Calculated properties

compound  case  theory  remark  result
the gas-phase reaction Zn(NiPr2)2 → Zn(NiPr2) + NiPr2  -  a collision-limit estimate on ωB97M-V//PBE0-D3(BJ)  not checked against measurements  log10 k_∞ (s⁻¹), upper bound, 200 °C -13.4; log10 k_∞ (s⁻¹), upper bound, 300 °C -7.4; log10 k_∞ (s⁻¹), upper bound, 400 °C -3.1
bare Mo(110)  reaction Mo(NMe2)4 → C8H23MoN4* + H* (by C-H scission; Mo(NMe2)4 = tetrakis(dimethylamido)molybdenum) at a full inhibitor layer of butanethiol (bound by BuSH → C4H9S* + ½ H2; 5.9 per nm²), less one molecule per cell,, 1.54 nm² cell  r2SCAN+rVV10  an unconfirmed saddle  r‡(C–H) for the reacting atoms 1.79 Å; r‡(H–Mo) for the reacting atoms 2.23 Å; r‡(C–Mo) for the reacting atoms 3.70 Å
Ir_3 cluster supported on a WS₂ monolayer  minimum-energy configuration found, non-reacted with the surface  PBEsol  the same calculation in r2SCAN+rVV10 missed its lab check  energy gain per atom on clustering of isolated adatoms (positive if clustering is favourable) 1.08 eV; formation energy per atom with respect to bulk metal 3.55 eV; mean adsorption energy per atom relative to free atoms (positive = exothermic) 4.82 eV
P-substituted SnO₂ (P42/mnm, Sn-site dopant fraction x = 4.17%, N_P = 1.1×10²¹ cm⁻³)  non-SOC calculation, ordered array of neutral impurities, host at its undoped r2SCAN lattice constants  LAK on r2SCAN geometries  the same calculation in HSE06 missed its lab check  calculated E_g(charged) − E_g(neutral) for the undoped host with as many extra electrons in jellium -0.002 eV; upward shift of the absorption onset energy (pristine host, same electron density, uniform neutralising background) 1.446 eV; conductivity effective mass of the undoped host with an equal electron concentration in jellium 0.407 m0; unscreened plasma energy ħω_p of the undoped host at the same electron density in jellium 1.97 eV